* hydroxylated α-Al2O3 (0001) facet with bridge-bonded OH at a surface concentration of 15.3/nm², O atom (bonded to W; accepting an H bond from O) of intact adsorbed WOCl4, areal coverage of 0.73 per square nanometer: r²SCAN ΔSCF on r²SCAN+rVV10 geometries (remark: its lab check passed, but had no case like this; a bond of the surface opens) O 1s BE shift from the substrate line (initial-state part only) 2.61 eV
* hydroxylated α-quartz SiO2(10-10) with 7.6 vicinal silanol groups per nm², O atom (bonded to O and Si of the surface) of adsorbed atomic O, areal coverage of 0.76 per square nanometer: r²SCAN ΔSCF on r²SCAN+rVV10 geometries (remark: not checked against measurements; at best metastable, as a reacted form is lower; a bond of the surface opens) initial-state term of ΔEB(O 1s) relative to O attached to 2 H in H2O gas 2.24 eV
* m-O2Zr, defect pair of substitutional Cl on the O site and substitutional Mg on the Zr site, charge +3, on the O site with 3 Zr at 2.05 to 2.16 Å, atom: O with 1 Cl at 1.65 Å, 1 Mg at 2.18 Å and 2 Zr at 2.28 to 2.72 Å, 1.7 Å from the defect: r²SCAN ΔSCF (remark: such values missed their lab check) initial-state contribution to the O 1s core-level shift relative to the same site in the perfect crystal 3.31 eV